HSE06 hybrid DFT predicts that Ga₂ZnAg₂S₅ (space group Cm) has a theoretical energy band gap of 1.69 eV.
r2SCAN+D3(BJ) predicts that C5N4 (space group R3c) has a cell volume per atom of 13.8 Å³/atom.